First-principles data

- Cu2Be2O5 (Pm): r2SCAN meta-GGA formation energy from the elements -1.6 eV per atom
- HfTi2Cr3Ge3 (Pnma): r2SCAN meta-GGA bulk modulus B 118 GPa
- tetragonal FeO4Ru (I41md): HSE06 hybrid DFT calculated Eg 1.4 eV
- orthorhombic manganous fluoride (Pbcn): r2SCAN+U bulk modulus B 81 GPa [measured: MnF2 (rutile, P42/mnm): bulk modulus = 88.8 GPa (300 K, adiabatic, Hill average of single-crystal constants, pulse ultrasonic)]
- tetragonal Cr2GeInTi4 (P-4m2), (113) face: r2SCAN meta-GGA surface formation energy 1.8 J/m²
- MnAlSi (Pnma), (210) surface, no spin: r2SCAN meta-GGA surface formation energy 2.1 J/m²
- trigonal AlFeH6Li (P31c), (0001) face, no spin: r2SCAN meta-GGA (remark: may be polar) surface formation energy 0.7 J/m²
- FeAl2B2 (P4/mbm): DFT (PBEsol) crystallographic density Dx 4.62 g/cc, formation energy with respect to competing phases 50 meV/atom, Fermi-level density of states 0.40 per eV per atom
- tetragonal Mo2O6Zr (P42/mnm): r2SCAN meta-GGA maximum local moment m_max 1.12 μ_B, magnetisation μ0M 0.44 T, abs(P(EF)) 100 %, E(lowest non-FM order) − E(FM) 31 meV per magnetic atom
- CaHfO (P-3m1): r2SCAN meta-GGA net magnetic moment μ 0.0 μB/atom
- tetragonal Co5Pd3 (P4/nmm): r2SCAN meta-GGA crystallographic density Dx 10.16 g/cc, formation energy with respect to competing phases 13 meV/atom, cohesive energy per atom 4.49 eV per atom, Fermi-level density of states 0.84 per eV per atom
- HfFeZn2 (R3m): r2SCAN meta-GGA (remark: the magnetic order is undecided) maximum local moment m_max 2.50 μ_B, magnetisation μ0M 0.33 T, abs(P(EF)) 2 %, E(lowest non-FM order) − E(FM) 0.0 meV per magnetic atom
- tetragonal CsGaGeMn8Se4 (P4/mmm): r2SCAN meta-GGA bulk modulus B 22 GPa
- orthorhombic LaNi5O20Sr9 (Cmmm): r2SCAN meta-GGA (remark: the magnetic order is undecided) net magnetic moment μ 0.0 μB/atom
- triclinic F4GaH (P-1): r2SCAN+rVV10 formation energy from the elements -2.5 eV per atom
- Cs2MgNbTe4 (I-42m): r2SCAN meta-GGA bulk modulus B 17 GPa
- orthorhombic HfLaO5Sc (Pbam): r2SCAN meta-GGA volume 14 A^3/atom
- Be4Ni3Al5O16 (P-1): HSE06 hybrid DFT elastic modulus E at the HSE06 level 341 GPa, shear elastic modulus 135.5 GPa, bulk modulus calculated with the HSE06 hybrid functional 234 GPa
- triclinic Ba2MoN2 (P-1): r2SCAN+rVV10 formation energy from the elements -0.8 eV per atom
- monoclinic AcFeO6SrTa (P21): r2SCAN+U formation energy from the elements -3.2 eV per atom
- cubic KO3Tc (Pm-3m): r2SCAN meta-GGA maximum local moment m_max 0.70 μ_B, magnetisation μ0M 0.00 T, abs(P(EF)) 0.00 %, E(lowest non-FM order) − E(FM) -33 meV per magnetic atom
- CaIn2Sb2 (R-3m), (10-14) surface: r2SCAN+rVV10 work function 3.7 eV
- CrHf3N5 (Cm): r2SCAN meta-GGA E(lowest non-FM order) − E(FM) -7 meV per magnetic atom
- triclinic AgBa2C (P1): r2SCAN meta-GGA crystallographic density Dx 4.88 g/cc, formation energy with respect to competing phases 13 meV/atom, cohesive energy per atom 3.82 eV per atom, Fermi-level density of states 0.51 per eV per atom